intermetallic IrCuZnGa (I-4m2, tetragonal), -1.2% biaxial strain in the (001) plane / r2SCAN meta-GGA / strain perpendicular to the (001) plane 1.699 %
ordered BaSn$_{0.5}$Ge$_{0.5}$O$_{3}$ (P4/mmm, tetragonal), +2.4% biaxial strain in the (001) plane / DFT (PBEsol) / strain perpendicular to the (001) plane -1.442 %
FeIrPt6 (I4/mmm), biaxially strained by +1% in the (001) plane / DFT (PBEsol) / strain perpendicular to the (001) plane -1.102 %
rubidium magnesium manganese fluoride Rb$_{2}$MgMnF$_{6}$ (P4/mmm, tetragonal), +0.5% biaxial strain in the (001) plane / HSE06 hybrid DFT (remark: not the ground state) / strain perpendicular to the (001) plane -0.367 %
uranium palladium antimonide UPdSb$_{2}$ (P4/nmm, tetragonal), +3% biaxial strain in the (001) plane / DFT (PBEsol) / strain perpendicular to the (001) plane -3.129 %
niobium cobalt selenide NbCoSe$_{2}$ (P-4m2, tetragonal), +1.2% biaxial strain in the (001) plane / rVV10 / strain perpendicular to the (001) plane -1.069 %
intermetallic Fe$_{3}$CoMnNi (P4mm, tetragonal), -1.6% biaxial strain in the (001) plane / DFT (PBEsol) / strain perpendicular to the (001) plane 2.924 %
intermetallic MnCu$_{4}$Hg$_{5}$ (P4/mmm, tetragonal), -1.2% biaxial strain in the (001) plane / r2SCAN meta-GGA / strain perpendicular to the (001) plane 1.485 %
B$_{7}$NP$_{6}$ (I-4m2, tetragonal), -1.5% biaxial strain in the (001) plane / r2SCAN meta-GGA / strain perpendicular to the (001) plane 0.644 %
barium magnesium silver silicide BaMg$_{2}$AgSi (I4mm, tetragonal), +2% biaxial strain in the (001) plane / r2SCAN meta-GGA / strain perpendicular to the (001) plane -1.920 %
intermetallic Ta$_{2}$Ni$_{3}$ (P4/nmm, tetragonal), +1% biaxial strain in the (001) plane / r2SCAN meta-GGA / strain perpendicular to the (001) plane -0.835 %
barium indium oxide Ba$_{3}$In$_{2}$O$_{6}$ (I4/mmm, tetragonal), -0.8% biaxial strain in the (001) plane / r2SCAN meta-GGA / strain perpendicular to the (001) plane 0.600 %
Hf$_{2}$OCl$_{5}$ (I4/mmm, tetragonal), -2% biaxial strain in the (001) plane / r2SCAN meta-GGA / strain perpendicular to the (001) plane 0.642 %
ordered Sn$_{0.625}$Ge$_{0.375}$O (P4mm, tetragonal), +2.4% biaxial strain in the (001) plane / rev-vdW-DF2 / strain perpendicular to the (001) plane -1.667 %
Pb$_{4}$GeS$_{5}$ (I4, tetragonal), -1.6% biaxial strain in the (001) plane / r2SCAN meta-GGA / strain perpendicular to the (001) plane 0.555 %
intermetallic V$_{4}$CrCo$_{3}$ (P4/mmm, tetragonal), -2% biaxial strain in the (001) plane / DFT (PBEsol) / strain perpendicular to the (001) plane 2.450 %